1. •N=Si2 center near the Si3N4 interface with polar Al0.25Ga0.75N surfaces, 2.8 Å into the amorphous Si3N4 from interface 1, the metal face, (0001), of Al0.25Ga0.75N against Si3N4: TASK (remark: one site in one model; one charge is only metastable; the glass itself may hold the carrier; the same calculation in HSE06 missed its lab check) thermodynamic charge transition level ε(+1/0) referenced to the Al0.25Ga0.75N valence band maximum 0.24 eV
2. oxygen vacancy near the Al2O3/Al0.25Ga0.75N(0001) interface, 0.8 Å into the amorphous Al2O3 from interface 1, the Ga face, (0001), of Al0.25Ga0.75N against Al2O3, at a site bonded to 2 Al + 1 Ga: HISS (remark: one site in one model; a lower structure may be missing; the same calculation in HSE06 missed its lab check) thermodynamic charge transition level ε(+2/0) referenced to the Al0.25Ga0.75N valence band maximum 2.66 eV